otherwise Cl-covered Si(001)-2×1, reaction AsH3(g) → AsH2* + H* (dissociative adsorption) at the two atoms of one dimer (bare Si and bare Si), 2.36 nm² cell by RPBE//r2SCAN+rVV10 (remark: not checked against measurements) → adsorption energy before reaction (negative if bound) -0.50 eV, reaction energy (from the separated reactants to the product) -1.91 eV
amorphous SiO2 surface with an OH density of 4.1 nm⁻², reaction O-SiMe(OMe)2* + H2O → O-SiMe(OH)(OMe)* + MeOH (co-reactant's ligand exchange; following O-H* + SiMe(OMe)3 → O-SiMe(OMe)2* + MeOH; the grafted Si is bonded to one O of the surface), cell cross-section 1.45 nm² parallel to the surface by ωB97M-V//r2SCAN+rVV10 (remark: not checked against measurements; one patch of a glass that a learned potential made) → adsorption energy before reaction (negative if bound) -0.47 eV, reaction energy (from the separated reactants to the separated products) 0.23 eV, reaction energy (from the separated reactants to the separated products, at the best site found) -0.03 eV, reaction energy (from the separated reactants to the adsorbed products, before desorption) -0.21 eV, desorption energy of the gaseous product 0.45 eV